Simulation summary

With r2SCAN+rVV10, we obtain for the reaction [C2F3O2]* + Ru(EtCp)2 → EtCp* + [C2F3O2]Ru(EtCp) (Ru(EtCp)2 = bis(ethylcyclopentadienyl)ruthenium) at a full inhibitor layer of CF3COOH (bound by CF3COOH + OH* → C2O2F3* + H2O; 3.4 per nm²), less one molecule per cell, on OH-terminated amorphous SiO₂ (4.1 OH nm⁻²) (1.45 nm² cell) (remark: not checked against measurements; a higher saddle may lie on the way; from a constrained structure, not a true saddle; one patch of a glass that a learned potential made; the slab has a lower form) a saddle-point energy relative to the isolated reactants of 1.58 eV and an Ea from the adsorbed state of 2.43 eV. With optB88-vdW//r2SCAN+rVV10, we obtain for the reaction Ru(tmm)(CO)3 → Ru(tmm)(CO)2* + CO (Ru(tmm)(CO)3 = tricarbonyl(trimethylenemethane)ruthenium) at a full inhibitor layer of aniline (bound by aniline + OH* → C6H6N* + H2O; 3.9 per nm²) on amorphous Ta2O5 with 4.7 OH per nm² (1.27 nm² cell) (remark: not checked against measurements; from a constrained structure, not a true saddle; one patch of a glass that a learned potential made; the slab has a lower form) a saddle-point energy relative to the isolated reactants of 3.46 eV, an Ea from the adsorbed state of 4.20 eV and an inhibitor-induced shift in transition-state energy (inhibited minus uninhibited surface, each at its best site) of 2.92 eV. Calculations on the reaction Ru(EtCp)2 → C14H17Ru* + H* (by C-H scission, and then H2O leaves to the gas; Ru(EtCp)2 = bis(ethylcyclopentadienyl)ruthenium) at a full inhibitor layer of acetylacetone (enol) (bound by Hacac + OH* → C5H7O2* + H2O; 2.8 per nm²) on wurtzite CoO(0001) with 5.7 bridging OH per nm² (a model of cobalt's native oxide) (1.40 nm² cell) with r2SCAN+rVV10 (remark: not checked against measurements; from a constrained structure, not a true saddle; other bonds change too; the highest top is that of the by-product's leaving; the true top may be higher) yield a saddle-point energy relative to the isolated reactants of 2.59 eV, an Ea from the adsorbed state of 3.40 eV and an energy of an earlier top, at which the bonds change (relative to the separated reactants) of 1.69 eV. Calculations on the reaction N-H* + MoO2Cl2 → N-MoO2Cl* + HCl at a full inhibitor layer of CF3COOH (bound by CF3COOH + NH2* → C2O2F3* + NH3; 3.4 per nm²) on amorphous Si₃N₄ film surface with NH₂ and NH site densities of 4.3 and 4.3 nm⁻², respectively (1.16 nm² cell) with ωB97M-V//r2SCAN+rVV10 (remark: not checked against measurements; its edge-sharing tetrahedra may be unusually reactive; one patch of a glass that a learned potential made; the slab has a lower form) yield a saddle-point energy relative to the isolated reactants of 0.60 eV, an Ea from the adsorbed state of 1.42 eV, a reaction energy to the adsorbed products, relative to the separated reactants of 0.27 eV and an energy of the separated products relative to the separated reactants of 0.09 eV. With rev-vdW-DF2//r2SCAN+rVV10, we obtain for the reaction Mo(C6H6)2 → C12H11Mo* + H* (by C-H scission) on clean Ru(0001) surface (1.01 nm² cell) (remark: r2SCAN+rVV10 missed its lab check on barriers; a structure isn't fully relaxed; crowded by its periodic images) a saddle-point energy relative to the isolated reactants of -2.83 eV. With optB88-vdW//r2SCAN+rVV10, we obtain for the reaction [CH2O]* + HfI4 → I* + [CH2O]HfI3* at a full inhibitor layer of trimethoxy(propyl)silane (bound by Si(nPr)(OMe)3 → SiC5H13O2* + CH2O* + ½ H2; 2.0 per nm²) on bare W(110) (1.48 nm² cell) (remark: not checked against measurements; from a constrained structure, not a true saddle; the true top may be higher) a saddle-point energy relative to the isolated reactants of -0.06 eV and an Ea from the adsorbed state of 0.86 eV. With r2SCAN+rVV10, we obtain for the reaction GeH4(g) → GeH3* + H* (dissociative adsorption) at two neighbouring rebonded atoms at a step's foot (bare Si and bare Si) on clean, stepped (001) surface of silicon (2×1, SB steps, rebonded edge) (4.73 nm² cell) (remark: this method missed its lab check on barriers; the steps were kept buckled, though a level form with spins is lower in some methods) an energy of the transition state above the separated reactants of -0.32 eV. With rev-vdW-DF2 on r2SCAN+rVV10 geometries, we obtain for the reaction Si-O + H2 → Si-H + H-O of one molecule with one Si-O bond in porous carbon-doped oxide (SiCOH) with a methyl-to-silicon ratio of 2:3 (Si₂₇C₁₈O₄₅H₅₄ supercell) (at one 1.62 Å bond picked as typical, with the attacked Si bonded to 3 O and 1 C, and the leaving O to 2 Si at an angle of 139° to the bond) (remark: barely checked against measurements; the glass is a bond-switching model; probably about 0.2 eV too low, to judge by coupled cluster on molecules) a barrier height ΔE‡ relative to the infinitely separated molecule and glass of 2.66 eV and an activation energy Ea from the lowest-energy pre-reaction state at the bond of 2.76 eV.